Simulation summary

Calculations on CH2NCH2 adsorbed on the Hf/N-terminated HfN(100) surface with rev-vdW-DF2 (remark: this method missed its lab check; the program warned about an electronic state) yield a formation energy (against CH4(g), NH3(g) and H2(g)) of 1.82 eV.

With r2SCAN-D4//ωB97X-D3(BJ), we obtain for the gas-phase dissociative electron attachment e⁻ + ZrCl2(OMe) → ZrCl(OMe) + Cl⁻ (remark: not checked against measurements; a ground state's spin is unsure) a thermochemical threshold energy at 0 K of 1.82 eV.

Calculations on the reaction O-H* + HfCl4 → O-HfCl3* + HCl at a full inhibitor layer of (3-aminopropyl)triethoxysilane (bound by APTES + H* → SiC7H18NO2* + C2H6O; 1.4 per nm²), less one molecule per cell, on amorphous SiO2 with 4.1 OH per nm² (1.45 nm² cell, gas at 10 Pa) with transition-state theory on HSE06-D3(BJ)//r2SCAN+rVV10 (remark: not checked against measurements; one patch of a glass that a learned potential made; the slab has a lower form; with estimated vibrations) yield a Arrhenius activation energy of the reaction from the adsorbed state (250 °C) of 0.85 eV, a log10 of the rate constant of the reaction from the adsorbed state in s⁻¹ (250 °C) of 4.9, a log10 of the reverse rate constant in s⁻¹ (250 °C) of 12.3 and a log10 of the reaction probability per collision (250 °C) of 0.0.

Calculations on Ge on B's site in BN (F-43m) (charge +1, no free-carrier scattering, 1e20 defects/cm³) with PBEsol (partly with r2SCAN force constants) + T-matrix and Boltzmann transport (remark: the same calculation in r2SCAN missed its lab check on dopants that give free carriers; the defect's scattering is probably a little low; from a small supercell, whose images affect the defect strongly) yield a lattice thermal conductivity at 200 K of 524 W/(m K), a lattice thermal conductivity at 400 K of 321 W/(m K) and a lattice thermal conductivity at 600 K of 271 W/(m K).

Calculations on the gas-phase dissociative ionization e⁻ + PH2Et → PH2⁺ + C2H5 + 2 e⁻ with PBE0-D3(BJ)//ωB97X-D3(BJ) (remark: not checked against measurements) yield a thermochemical threshold energy at 0 K of 12.84 eV.

Calculations on full-Heusler YPd2Sn (r2SCAN structure) with GGA-PBEsol (remark: the lattice has imaginary phonons at 295 K in one or more functionals) yield a product ρλ of resistivity and mean free path (constant mean free path) of 14.1 ×10⁻¹⁶ Ω m².

Calculations on SiH2OC(CH3)(CHC(CH3)(O))(a) → SiHOC(CH3)(CHC(CH3)(O))(a) + H(a) on ruthenium(0001) with optB88-vdW//rev-vdW-DF2 (remark: the same calculation in rev-vdW-DF2 missed its lab check) yield an activation barrier from the adsorbed reactant of 0.04 eV.

Calculations on a Cd_Si center in zinc-blende Si0.5Ge0.5 (F-43m) (an ordered alloy, in its lowest form at each charge) with r²SCAN (remark: the spin is unsure; not checked against measurements) yield a transition level above valence band (0/-1) of 0.17 eV, a pressure coefficient of the transition level's height above the valence band (0/-1) of -1 meV/GPa and a pressure coefficient of the transition level's depth below the conduction band (0/-1) of -16 meV/GPa.

Calculations on the gas-phase dissociative ionization e⁻ + ZnCl(iPr-amd) → Zn(iPr-amd)⁺ + Cl + 2 e⁻ (iPr-amd: N,N'-diisopropylacetamidinato) with PBE0-D3(BJ)//ωB97X-D3(BJ) (remark: not checked against measurements) yield a thermochemical threshold energy at 0 K of 11.02 eV.

With r²SCAN, we obtain for Ga-site vacancy at the core of an a-type threading edge dislocation in gallium nitride (GaN) (P63mc) (Burgers vector 1/3⟨11-20⟩, line along [0001], glide plane (1-100), core structure: 5/7 ring, one defect per 10.4 Å of line) (remark: this method missed its lab check in Si) a binding energy to the dislocation (positive if they attract, Fermi level 1.14 eV above the valence band) of 5.29 eV and a binding energy to the dislocation (positive if they attract, Fermi level 1.99 eV above the valence band) of 3.64 eV.

Calculations on the gas-phase reaction LaMeCl2 → LaCl2 + Me with a collision-limit estimate on CCSD(T)//PBE0-D3(BJ) (remark: not checked against measurements) yield a log10 of an upper bound on the high-pressure rate constant in s⁻¹ (200 °C) of -12.9, a log10 of an upper bound on the high-pressure rate constant in s⁻¹ (300 °C) of -7.7 and a log10 of an upper bound on the high-pressure rate constant in s⁻¹ (400 °C) of -4.0.

Calculations on a single N-for-O substitution in an amorphous oxide with cation composition In:Ga:Zn = 2:1:1 (at an O site originally bonded to In at 2.02 Å, In at 2.06 Å, In at 2.12 Å) with HSE (remark: a learned potential made the glass; not checked against measurements, and a related check on crystals missed; a single hole may be bound too weakly; one site in one model) yield an effective correlation energy U of -0.34 eV.

Calculations on the gas-phase dissociation SnEt2Cl2 → SnEt2Cl + Cl with r2SCAN-D4//ωB97X-D3(BJ) (remark: not checked against measurements) yield a bond dissociation energy at 0 K of 4.00 eV.

With LDA, we obtain for anatase TiO2 co-doped with 1 Zn and 2 Sb on Ti sites per 8 formula units (lowest arrangement found, stress-free, space group P2, the ideal anatase cell's axes a ≤ b) (remark: the same calculation in PBEsol on the r2SCAN+rVV10 structure missed its lab check) an optical permittivity along a of 5.60, an optical permittivity along b of 5.60 and an optical permittivity along c of 5.32.

Calculations on a rearranged form of amorphous Al2O3 with OH, after adsorbing 7.2 HF per nm² (1.11 nm² cell) with r2SCAN+rVV10 (remark: a rebuilt layer, which a real surface needn't reach; one patch of a glass that a learned potential made) yield a mean Bader charge before the modification (surface O bonded to 1 H of the added atoms) of -1.62 e, a mean Bader charge after the modification (surface O bonded to 1 H of the added atoms) of -1.44 e, a mean length of the intact back bonds to Al before the modification (surface O bonded to 1 H of the added atoms) of 1.869 Å and a mean length of the intact back bonds to Al after the modification (surface O bonded to 1 H of the added atoms) of 1.833 Å.

Calculations on full-Heusler LiRhGa2 with RPBE + Boltzmann transport (remark: the same calculation in r2SCAN missed its lab check) yield an electron mean free path at 295 K, as ρλ over the phonon-limited resistivity of 3.79 nm and a current-weighted electron mean free path at 295 K of 4.07 nm.

With one-shot HSE06 on r2SCAN+rVV10 orbitals and geometries, we obtain for an isolated slab with 5 metal-atom layers built from bulk ferroelectric Pca21 Hf0.5Zr0.5O2 in the (101) orientation (polar axis c, Hf and Zr in alternate planes, bare) (remark: not checked against measurements; it may have no barrier to the lower form; only metastable; the k-mesh can miss a band edge) an ionisation energy (polarization's positive face) of 6.37 eV, an ionisation energy (polarization's negative face) of 7.39 eV, an electron affinity (polarization's positive face) of 1.43 eV, an electron affinity (polarization's negative face) of 2.45 eV and a theoretical band gap (counting any surface states) of 4.94 eV.

With HSE06 ΔSCF on r2SCAN geometries, we obtain for a nearest-neighbor Cl_O–O_i pair in monoclinic zirconia (P21/c) (charge -1, on the O site with 3 Zr at 2.05 to 2.16 Å, atom: Zr with 6 O at 2.07 to 2.19 Å and 1 Cl at 2.49 Å, 2.3 Å from the defect) (remark: such values missed their lab check, which had only other elements) a core-level Zr 3d binding-energy shift (relative to the perfect crystal) of -0.01 eV.

With r2SCAN+SOC, we obtain for SrCu2Si2 (I4/mmm) (remark: not checked against measurements) a Fermi surface area summed over both spins of 24.4 Å⁻², a mean Fermi velocity of 8.64 ×10⁵ m/s and a density of states at the Fermi level of 0.308 states/(eV atom).

Calculations on the process GeBrI2(g) + e⁻ → GeBrI(g) + I⁺(g) + 2e⁻ with r2SCAN-D4//ωB97X-D3(BJ) (remark: not checked against measurements) yield a thermochemical threshold energy at 0 K of 11.55 eV.

Calculations on *RhCl2 + *H → *RhCl + *HCl on Rh(111) with harmonic transition-state theory on RPBE//rev-vdW-DF2 (remark: only an estimate, as no saddle converged) yield a log10 of the forward rate constant in s⁻¹ (200 °C, per site at unit coverages) of -0.8, a log10 of the forward rate constant in s⁻¹ (300 °C, per site at unit coverages) of 2.1, a log10 of the forward rate constant in s⁻¹ (400 °C, per site at unit coverages) of 4.1 and a log10 of the backward rate constant in s⁻¹ (300 °C, per site at unit coverages) of 13.1.

With HSE06 on r2SCAN geometries, we obtain for an O atom (bonded to 1 In, 2 Ga and 1 Zn; 3.91 Å from the defect) at interstitial H (charge -1; as H on metal; nearest metals Ga at 1.9 Å, In at 1.9 Å, Ga at 3.2 Å, Ga at 3.2 Å and Ga at 3.4 Å) in amorphous-phase InGaZnO4 (remark: such values missed their lab check; a learned potential made the glass; usually not the lowest form at this charge; includes a lasting rearrangement of the glass) a quadrupole coupling C_Q of ¹⁷O of -2.26 MHz.

Calculations on the reaction OH* + aniline → NHPh* + H2O on m-HfO2(-111) with surface hydroxyls present as bridging OH (2.3 nm⁻²) and terminal OH (2.3 nm⁻²) (1.31 nm² cell) with r2SCAN+rVV10 (remark: an unconfirmed saddle) yield a H-O distance at the transition state (a bond that the reaction forms) of 1.06 Å, a Hf-N distance at the transition state (a bond that the reaction forms) of 2.27 Å, a N-H distance at the transition state (a bond that the reaction breaks) of 1.66 Å, a Hf-O distance at the transition state (a bond that the reaction breaks) of 2.22 Å and a lower bound on the transition state's imaginary frequency of 54 cm-1.

With rev-vdW-DF2, we obtain for an adlayer of CN on N/Ti-terminated TiN(100) (1.07 nm² cell) (remark: not checked against measurements) a mean formation energy per adsorbate (6.5 per nm², against CH4(g), NH3(g) and H2(g)) of 2.80 eV, a mean formation energy per adsorbate (8.4 per nm², against CH4(g), NH3(g) and H2(g)) of 2.95 eV, a mean formation energy per adsorbate (10.2 per nm², against CH4(g), NH3(g) and H2(g)) of 3.28 eV and a mean formation energy per adsorbate (11.2 per nm², against CH4(g), NH3(g) and H2(g)) of 3.47 eV.

With RPBE on r2SCAN geometries, we obtain for shear displacement of 1/2[1-10] across the (111) slip plane in tantalum carbide (TaC) (Fm-3m) (remark: not checked against measurements) a unstable stacking fault energy (also relaxed sideways) of 1514 mJ/m².

With B2GP-PLYP-D3(BJ)//ωB97X-D3(BJ), we obtain for the gas-phase ion-pair dissociation e⁻ + HfF4(OH2) → HfF3(OH2)⁺ + F⁻ + e⁻ (remark: not checked against measurements) a thermochemical threshold energy at 0 K of 9.78 eV.

Calculations on SrAu2In2 (Pnma) (r2SCAN structure, axes b < a < c) with r²SCAN yield a ballistic conductance per area (across the (111) plane) of 0.419 ×10¹⁵ S/m².

With PBE0-D3(BJ)//ωB97X-D3(BJ), we obtain for the gas-phase dissociation Mo(NtBu)2Me2 → Mo(NtBu)Me2 + NtBu (remark: not checked against measurements; the double hybrid and the other functionals disagree) a bond dissociation energy at 0 K of 4.94 eV.

With transition-state theory on r2SCAN+rVV10 (no better than guessing on published processes), we obtain for the initial uptake of Mo(CO)6 after the inhibitor trimethoxy(phenyl)silane (100 Pa; a layer with a one-molecule gap in each cell wherever it stays) on clean Mo(110) surface versus an a-SiO2 surface with 4.1 OH groups per nm² (precursor at 10 Pa) (remark: this method missed its lab check on sticking probabilities; first steps on ideal surfaces, not a film's selectivity; one patch of a glass that a learned potential made; the slab has a lower form; this approach missed its lab check on selectivity; uptake on Mo(110) may be too high) a log10 of the uptake rate on Mo(110) over that on SiO2 (150 °C) of 9.9, a log10 of the uptake rate on Mo(110) over that on SiO2 (250 °C) of 8.8 and a log10 of the uptake rate on Mo(110) over that on SiO2 (350 °C) of 8.1.

With r2SCAN+rVV10, we obtain for Al(OMe)3 adsorbed on bare Cu(111) (coverage 1.14 per nm², intact) a deformation energy of the surface of 0.11 eV, a deformation energy of the adsorbate of 1.12 eV, an interaction energy of the deformed adsorbate and surface of -3.02 eV and a nonlocal dispersion term of the adsorption energy of -0.60 eV.

Calculations on a Zn atom (bonded to 3 O; to 4 O without the defect; 2.00 Å from the defect) at an O vacancy (charge 0; the missing O was bonded to 4 Zn; nearest metals Zn at 1.7 Å, Zn at 1.8 Å, Zn at 2.0 Å, Zn at 2.1 Å and Zn at 2.8 Å) in amorphous In-Ga-Zn oxide (In:Ga:Zn = 1:1:4) with LAK on r2SCAN geometries (remark: such values missed their lab check; a learned potential made the glass) yield a quadrupole coupling C_Q of ⁶⁷Zn of 22.5 MHz.

With B2GP-PLYP-D3(BJ)//ωB97X-D3(BJ), we obtain for gaseous InI3 (name: indium triiodide) (remark: not checked against measurements; probably a little low, as the bonds to iodine come out too short) a vertical electron affinity of 1.22 eV and an anion vertical detachment energy of 3.04 eV.